Experiment gives S (orthorhombic, Fddd) at ambient pressure a band gap of 2.6 eV. We ran evGW0@r2SCAN on S (space group P3221) (at 0.5 GPa) and found that its calculated bandgap energy is 4.07 eV.
When MoSe<sub>6</sub>Te<sub>2</sub>W<sub>3</sub> (space group #25) (+2.25% [010]/[001] shear strain) is calculated with rev-vdW-DF2, the calculated bandgap energy is 0.80 eV.
We ran HSE06 on Sb4GaAs5 (space group I-4) and found that its calculated bandgap energy is 0.33 eV.
When Mn2Ni3 (space group R-3m) (-3.6% biaxial strain in the (10-10) plane, other dimensions held) is calculated with PBEsol, the calculated bandgap energy is 0.00 eV.
We ran HSE06 on CoNbNi<sub>4</sub> (space group #216) and found that its calculated bandgap energy is 0.00 eV.
When Ba<sub>3</sub>Ir<sub>2</sub>O<sub>9</sub>Sr (space group #164) is calculated with v2-sregTM, the calculated bandgap energy is 0.00 eV.
We ran r2SCAN on CoNi<sub>2</sub>Pd<sub>2</sub> (space group #139) and found that its calculated bandgap energy is 0.00 eV.
When HgPb<sub>3</sub>Se<sub>6</sub>Sn<sub>2</sub> (space group #12) is calculated with HSE06 (remark: doubtful), the calculated bandgap energy is 0.54 eV.